reaction HCOOH* → HCO* + OH* on Ru(10-15) precovered with 2.4 Me-amd per nm², 1.69 nm² cell, Me-amd: N,N'-dimethylacetamidinate; RPBE//rev-vdW-DF2 (remark: the clean surface's cell may differ in width); transition-state energy relative to that on the clean surface, both referenced to the gas phase: 0.94 eV
the reaction H2O2* → 2 OH* on Rh(111) precovered with 1.9 (EtCp) per nm², 1.57 nm² cell; RPBE//rev-vdW-DF2 (remark: the clean surface's cell may differ in width; the clean surface's value is doubtful); transition-state energy relative to that on the clean surface, both referenced to the gas phase: 0.05 eV
elementary step MoOCl₄* → MoCl₄* + O* on CO-covered Mo(321) with 7.2 preadsorbed CO per nm², in-plane cell area 1.11 nm²; RPBE//rev-vdW-DF2 (remark: the saddle has no imaginary mode on a rigid slab; the layer rearranges into a higher form than its reference, and a lower one may exist; the clean surface's value is doubtful; further bonds break past the saddle); transition-state energy relative to that on the clean surface, both referenced to the gas phase: 2.43 eV
the reaction SiH3CH3* → CH3* + SiH3* on Ni/Si-terminated NiSi(111) precovered with 1.9 dmap per nm², 1.54 nm² cell, dmap: 1-dimethylamino-2-propoxide; RPBE//rev-vdW-DF2 (remark: the layer has a lower arrangement that the search missed; a lower path, on which other bonds change too, may exist; the clean surface was searched harder than the layer; the clean surface's cell may differ in width); transition-state energy relative to that on the clean surface, both referenced to the gas phase: 1.19 eV
dissociation of adsorbed Ti(CH₃)Cl₃ into adsorbed TiCl₃ and CH₃ on Al-terminated Al₃Ti(110) with 17.1 preadsorbed H atoms per nm², in-plane cell area 1.4 nm²; optB88-vdW//rev-vdW-DF2 (remark: the same calculation in rev-vdW-DF2 missed its lab check on clean surfaces' barriers; the saddle has no imaginary mode on a rigid slab; the layer rearranges into a higher form than its reference, and a lower one may exist; the search may have missed a lower arrangement of the layer; it binds differently on the clean surface); transition-state energy relative to that on the clean surface, both referenced to the gas phase: 0.65 eV
surface reaction CH₂CHCH(ads) → CH₂CCH(ads) + H(ads) on Al/Rh-terminated RhAl(110) initially covered with Al(CH₃) at 5.9 per nm², in-plane cell area 1.01 nm²; optB88-vdW//rev-vdW-DF2 (remark: the same calculation in rev-vdW-DF2 missed its lab check on clean surfaces' barriers; the barrier may be far too high, as the path may not begin at the reactant's lowest pose; the layer rearranges into a higher form than its reference, and a lower one may exist; only an estimate, as no saddle converged); transition-state energy relative to that on the clean surface, both referenced to the gas phase: 1.87 eV
Si₂H₆* dissociation to SiH₃SiH₂* + H* on the (100) face of Ni-terminated δ-Ni₂Si, axes chosen so that b < a < c, carrying 13.4 Si per nm², in-plane cell area 1.05 nm²; RPBE//rev-vdW-DF2 (remark: the surface itself rearranges; it binds differently on the clean surface); transition-state energy relative to that on the clean surface, both referenced to the gas phase: 2.90 eV
the reaction Ir(cod)(Cp)* → Ir(cyclo[CCH2CH2CHCHCH2CH2CH])(Cp)* + H* on Ir(111) precovered with 5.6 NH per nm², 1.61 nm² cell, cod: 1,5-cyclooctadiene; r2SCAN+rVV10//rev-vdW-DF2 (remark: the same calculation in rev-vdW-DF2 missed its lab check on clean surfaces' barriers; the layer has a lower arrangement that the search missed; the layer rearranges into a higher form than its reference, and a lower one may exist; the search may have missed a lower arrangement of the layer; it binds differently on the clean surface); transition-state energy relative to that on the clean surface, both referenced to the gas phase: 1.31 eV